Computed values

With HISS+SOC, we obtain for the (100) surface of Zr2PtSi2 (space group P4/mbm) (6.3 Å film) an IP of 3.94 eV.
Calculations on the (11-20) surface of ZnGeN2 (space group R3m) (4.8 Å film) with LDA yield an IP of 5.84 eV.
With LDA, we obtain for a (11-20)-oriented CdHgSSe surface (space group P3m1) (4.2 Å film) an IP of 5.82 eV.
Calculations on a (11-20)-oriented NaGaSi surface (space group P63/mmc) (4.1 Å film) with PBEsol yield an IP of 3.30 eV.
Calculations on a (001)-oriented BaLa2SnO6 surface (space group P21/c) (8.7 Å film) with HISS yield an IP of 5.13 eV.
With r²SCAN+SOC, we obtain for a (10-10)-oriented GaAl2As3 surface (space group P63mc) (10.4 Å film) an IP of 5.41 eV.
With HISS, we obtain for a (010)-oriented Sr2SbSnP surface (space group P21/m) (13.2 Å film) an IP of 4.14 eV.
Calculations on the (100) surface of Sn3O4 (space group Pbam) (14.6 Å film) with r2SCAN yield an IP of 5.37 eV.
Calculations on a Co_Fe center in a sheet of YFeF6 (16.7% Co) with r2SCAN yield an IP of 8.38 eV.
Calculations on a (010)-oriented KSnH surface (space group P21/m) (6.9 Å film) with HLE16 yield an IP of 3.18 eV.
Calculations on a (001)-oriented lutetium niobate surface (space group C2/m) (20.2 Å film) with HISS+SOC yield an IP of 9.05 eV.
With HSE06, we obtain for a (10-10)-oriented SnSiGe2 surface (space group P-3m1) (14.3 Å film, hydrogen-capped) an IP of 4.57 eV.
Calculations on the (11-20) surface of MgCdZnSe3 (space group P3m1) (6.2 Å film) with r2SCAN yield an IP of 6.00 eV.
Calculations on a (100)-oriented yttrium tantalate surface (space group I41md) (10.4 Å film) with PBEsol yield an IP of 6.65 eV.
With BEEF-vdW, we obtain for a (010)-oriented Hf2N2O surface (space group P21/m) (6.8 Å film) an IP of 4.56 eV.
With r2SCAN, we obtain for the (11-20) surface of InAl3P2Sb2 (space group P3m1) (4.2 Å film) an IP of 5.67 eV.
Calculations on a 2D sheet of hexagonal boron nitride (3 layers) with LDA yield an IP of 6.12 eV.
With optB88-vdW, we obtain for the (11-20) surface of SrBi2O6 (space group P-31m) (5.6 Å film) an IP of 7.41 eV.
Calculations on a 2D sheet of Ag2HfCl6 with HSE12 yield an IP of 8.22 eV.
With HSEsol, we obtain for a (010)-oriented double perovskite In2MnNiO6 surface (10.6 Å film) an IP of 7.27 eV.
Calculations on a (010)-oriented MgMnBi2S4Cl2 surface (space group C2/m) (3.8 Å film) with HSE06 (remark: not the ground state) yield an IP of 6.52 eV.
Calculations on a (001)-oriented wolframite-type magnesium molybdate surface (9.8 Å film) with TM yield an IP of 7.90 eV.
With LDA, we obtain for a (100)-oriented MgAg2GeSe4 surface (space group I-4) (14.8 Å film) an IP of 6.05 eV.
With HISS, we obtain for a (010)-oriented CsTlTeSe2 surface (space group C2/m) (8.1 Å film) an IP of 4.29 eV.
With r2SCAN, we obtain for a (110)-oriented Ba2PoMnO6 surface (space group Fm-3m) (11.6 Å film) (remark: not the ground state) an IP of 4.43 eV.
With r2SCAN, we obtain for a (11-20)-oriented CdZn3Se3Te surface (space group P3m1) (4.1 Å film) an IP of 6.15 eV.
With r²SCAN+D4, we obtain for the (100) surface of InAlS2 (space group I4/mcm) (7.8 Å film) an IP of 5.16 eV.
Calculations on a (100)-oriented BaAgSF surface (space group P4/nmm) (8.4 Å film) with AM05 yield an IP of 3.79 eV.
With PBEsol, we obtain for a (100)-oriented In4GaP3As2 surface (space group Imm2) (8.3 Å film) an IP of 5.13 eV.
With LDA, we obtain for a 2D sheet of AgSeO3 (space group P-1) (1 layer) an IP of 6.89 eV.
With PBEsol, we obtain for a 2D sheet of ZnSn3O4 (remark: doubtful) an IP of 3.08 eV.
Calculations on a (100)-oriented La2TaN3O surface (space group Immm) (4.0 Å film) with r²SCAN+rVV10 yield an IP of 3.04 eV.